Simulation summary

compound & space group & case & theory & remark & energy difference ΔE with respect to the Cm arrangement having 50% dissimilar-atom pairs [meV per atom] \\
\hline
MgAg2SnTe3Se & Amm2 & Cm-ordered, unlike-pair fraction 42% & PBE0 & doubtful: it includes the strain energy of another functional's geometry & 7.028 \\